DFT results

Ti3SnO8 (Cmmm) by r2SCAN meta-GGA → shear modulus 112 GPa, tensile modulus 290 GPa